First-principles data

## underdense amorphous InGaZnO$_4$ of density 5.24 g/cm³, nearest metal to an H on metal at an O vacancy holding two H (charge +2)
r²SCAN ΔSCF results
remark: not checked against measurements; a learned potential made the glass; some sites include a lasting rearrangement of the glass
dispersion (1 s.d.) of gallium 2p core-level shifts among the 6 such sites occupied by gallium: 0.11 eV